According to rVV10, 1T-platinum(IV) selenide (applied [11$\bar{2}$0]–[0001] shear of +0.75%) has a lowest optical phonon frequency at Γ (imaginary shown as negative) of 151.2 1/cm. At the PBEsol level, ZnSnSb2 (I-42d) (+1.5% biaxial strain in the (110) plane, other dimensions held) shows a lowest optical phonon frequency at Γ (imaginary shown as negative) of 46.56 1/cm. At the PET-OMAD-S (machine-learned potential) level, ZrCuSn (P63mc) (+0.5% biaxial strain in the (0001) plane) shows a lowest optical phonon frequency at Γ (imaginary shown as negative) of 99.28 1/cm. According to HSE06, tetragonal CsAgPo (P4/nmm, tetragonal) (+2% (001) biaxial strain) has a lowest optical phonon frequency at Γ (imaginary shown as negative) of 24.90 1/cm. According to HSEsol, cubic AgZrRuRh (F$\bar{4}$3m, cubic) has a lowest optical phonon frequency at Γ (imaginary shown as negative) of 136.8 1/cm. At the PET-OMat-S (machine-learned potential) level, tetragonal BaCuSn (P4/nmm, tetragonal) shows a lowest optical phonon frequency at Γ (imaginary shown as negative) of 14.20 1/cm. According to optB88-vdW, cubic Ru$_{2}$Si (Fm$\bar{3}$m, cubic) has a lowest optical phonon frequency at Γ (imaginary shown as negative) of 185.6 1/cm. According to MACE-MPA-0 (machine-learned potential), tetragonal Ti$_{2}$PdCu (P4/mmm, tetragonal) (remark: doubtful: it relaxed to a cell whose proportions differ from the given one's by over 8%) has a lowest optical phonon frequency at Γ (imaginary shown as negative) of 118.2 1/cm.